Computed values

Task: estimate the PBE result for orthorhombic Ti8BiO7 [#65] (+2.4% biaxial strain in the (001) plane, other dimensions held).
Answer: density of states within about 0.4 eV of the Fermi energy 0.586 states/eV per atom, spin polarization near the Fermi level 13.25 %, largest local magnetic moment (spin contribution) 0.262 μB and mean in-plane stress σ∥ (positive = tensile) 7.776 GPa

Q: What does PBEsol give for orthorhombic Ta3CB2 [#38] (on the lattice of Ta3CN2)?
A: The density of states within about 0.4 eV of the Fermi energy is 0.459 states/eV per atom.

Q: What does PBE+D3(BJ) give for hexagonal MoReS3Se [#187]?
A: The density of states within about 0.4 eV of the Fermi energy is 0.386 states/eV per atom.

Task: estimate the RPBE result for trigonal VSiC2 [#156].
Answer: density of states within about 0.4 eV of the Fermi energy 0.510 states/eV per atom

Task: estimate the PBEsol result for eta′-Cu6Sn5 (+2% biaxial strain in the (001) plane, other dimensions held).
Answer: density of states within about 0.4 eV of the Fermi energy 0.347 states/eV per atom, E_strain 8.549 meV atom⁻¹ and mean in-plane stress σ∥ (positive = tensile) 3.959 GPa

Q: What does r²SCAN give for hexagonal ordered Ta0.5Nb0.5N [#174] (+1% uniaxial strain along [0001])?
A: The density of states within about 0.4 eV of the Fermi energy is 0.112 states/eV per atom.

Task: estimate the PBE result for monoclinic ordered Hf0.5Ti0.5WO4 [#10] (+1.2% biaxial strain in the (001) plane).
Answer: density of states within about 0.4 eV of the Fermi energy 0.563 states/eV per atom

Task: estimate the PBE result for rhombohedral CoF3 [#167].
Answer: density of states within about 0.4 eV of the Fermi energy 0.893 states/eV per atom, spin polarization near the Fermi level -55.70 % and largest local magnetic moment (spin contribution) 2.321 μB
Experiment gives CoF3 (R-3c) an ordered moment of 4.4 μB (for Co, 4.2 K).

Task: estimate the WC result for monoclinic CrMn2Te3 [#12].
Answer: density of states within about 0.4 eV of the Fermi energy 1.022 states/eV per atom, spin polarization near the Fermi level -4.36 % and largest local magnetic moment (spin contribution) 3.732 μB

Task: estimate the PBE result for monoclinic Hf2CN [#5] (+0.75% biaxial strain in the (001) plane).
Answer: density of states within about 0.4 eV of the Fermi energy 0.234 states/eV per atom, E_strain 2.150 meV atom⁻¹ and mean in-plane stress σ∥ (positive = tensile) 3.980 GPa

Q: What does WC give for tetragonal PdNi9Al2 [#123]?
A: The density of states within about 0.4 eV of the Fermi energy is 1.146 states/eV per atom, the spin polarization near the Fermi level is -33.27 % and the largest local magnetic moment (spin contribution) is 0.509 μB.

Task: estimate the rev-vdW-DF2 result for orthorhombic W2TiMoSe8 [#25].
Answer: density of states within about 0.4 eV of the Fermi energy 0.321 states/eV per atom

Q: What does PBEsol give for Mo3Al8 [C2/m] (-1% uniaxial strain along [010])?
A: The density of states within about 0.4 eV of the Fermi energy is 0.205 states/eV per atom, the E_strain is 0.904 meV atom⁻¹ and the uniaxial stress σ (positive in tension) is -1.979 GPa.

Q: What does PBEsol give for güggenite (MgCu2O3) (-3% biaxial strain in the (001) plane)?
A: The density of states within about 0.4 eV of the Fermi energy is 0.344 states/eV per atom, the E_strain is 15.32 meV atom⁻¹ and the mean in-plane stress σ∥ (positive = tensile) is -8.128 GPa.

Task: estimate the GFN1-xTB (tight binding) result for As2ScB3N6 [P3m1] (on the lattice of As2AlB3N6).
Answer: density of states within about 0.4 eV of the Fermi energy 0.409 states/eV per atom

Task: estimate the PBE result for hexagonal TaCr5N6 [#187].
Answer: density of states within about 0.4 eV of the Fermi energy 0.679 states/eV per atom

Task: estimate the PW91 result for hexagonal TaRuN2 [#174].
Answer: density of states within about 0.4 eV of the Fermi energy 0.656 states/eV per atom

Q: What does PBEsol give for cubic ZnNi2O4 [#227] (+3.6% biaxial strain in the (111) plane)?
A: The density of states within about 0.4 eV of the Fermi energy is 0.534 states/eV per atom and the largest local magnetic moment (spin contribution) is 0.953 μB.

Q: What does rSCAN give for Ti2CN [Cm]?
A: The density of states within about 0.4 eV of the Fermi energy is 0.293 states/eV per atom.

Q: What does r2SCAN+rVV10 give for trigonal TaSi5C6 [#156] (+2% biaxial strain in the (0001) plane)?
A: The density of states within about 0.4 eV of the Fermi energy is 0.147 states/eV per atom.

Task: estimate the PBE result for Heusler CrFe2Al (remark: doubtful).
Answer: density of states within about 0.4 eV of the Fermi energy 0.938 states/eV per atom

Task: estimate the r²SCAN result for hexagonal HfMn6Sn6 [#191] (remark: doubtful: the average over energy may be far from the value at the Fermi level itself, and can even change the other way).
Answer: density of states within about 0.4 eV of the Fermi energy 0.488 states/eV per atom and spin polarization near the Fermi level -0.39 %

Task: estimate the r²SCAN result for trigonal ordered TaWSe2.5Te1.5 [#156].
Answer: density of states within about 0.4 eV of the Fermi energy 0.367 states/eV per atom

Q: What does PBE give for Mn2IrCu [Pmmm] (-2.4% uniaxial strain along [100])?
A: The density of states within about 0.4 eV of the Fermi energy is 0.729 states/eV per atom, the largest local magnetic moment (spin contribution) is 2.918 μB, the E_strain is 6.580 meV atom⁻¹ and the uniaxial stress σ (positive in tension) is -6.548 GPa.

Task: estimate the LDA result for monoclinic Zr5SnN6 [#12].
Answer: density of states within about 0.4 eV of the Fermi energy 0.327 states/eV per atom

Task: estimate the PBE result for hexagonal Lu3Mn3Ga2Si [#174] (no spin).
Answer: density of states within about 0.4 eV of the Fermi energy 1.188 states/eV per atom

Q: What does LDA (VWN) give for orthorhombic PbRu3O8 [#65]?
A: The density of states within about 0.4 eV of the Fermi energy is 0.610 states/eV per atom.

Q: What does PBEsol give for tetragonal CuGe2Zn3O6 [#99] (at 3 GPa) (remark: doubtful)?
A: The density of states within about 0.4 eV of the Fermi energy is 0.157 states/eV per atom.

Task: estimate the PBEsol result for monoclinic ordered Sn0.25Ge0.375Si0.375 [#8] (-2.4% uniaxial strain along [100]).
Answer: density of states within about 0.4 eV of the Fermi energy 0.072 states/eV per atom, E_strain 5.287 meV atom⁻¹ and uniaxial stress σ (positive in tension) -2.925 GPa

Q: What does PBE+D3(BJ) give for cubic Te [#221] (started as Pm-3m)?
A: The density of states within about 0.4 eV of the Fermi energy is 0.567 states/eV per atom.

Task: estimate the LDA result for orthorhombic ZrVPt2Si2 [#31] (spins ferromagnetic).
Answer: density of states within about 0.4 eV of the Fermi energy 0.578 states/eV per atom, spin polarization near the Fermi level 21.96 % and largest local magnetic moment (spin contribution) 0.898 μB

Task: estimate the PBE result for HfZrTiN3 [P-3m1] (P-3m1 order with 33% unlike pairs).
Answer: density of states within about 0.4 eV of the Fermi energy 0.338 states/eV per atom